DFT results

1. Si6 W5 (I4/mmm, tetragonal): r²SCAN bulk modulus 251 GPa
2. B2 PdAl (Pm-3m, cubic), compare: structure: GGA-PBEsol volume in PBEsol 14.08 Å³ per atom, formation energy in PBEsol -0.896 eV per atom; vs experiment: PdAl (phase not stated): formation enthalpy = -185 kJ/mol
3. Ag1 F6 Ta1 (Ia-3, cubic): r2SCAN+rVV10 net moment 0.0 μB/atom
4. Co16Si15As (R3), no spin: r²SCAN energy of formation -0.4 eV/atom